Computed values

[optB88-vdW] Ba2 Ga1 Mg2 (No. 2), Si substituting for Ga, 1 in every 6 substituted: density of states within about 0.4 eV of the Fermi level = 0.640 states/eV per atom